Computed values

| formula | space group | case | theory | surface energy [J/m²] |
|---|---|---|---|---|
| (110) cubic Cs2NaAlF6 surface | Fm-3m | film 12.1 angstroms in thickness | HSE06 | 0.34 |